HgIn4P4Te (R3m, rhombohedral) | MS0 | mean atomic volume: 27.4 Å^3/atom
HfZr7 (Immm, orthorhombic) | PET-OMAD-S (machine-learned potential) | mean atomic volume: 22.2 Å^3/atom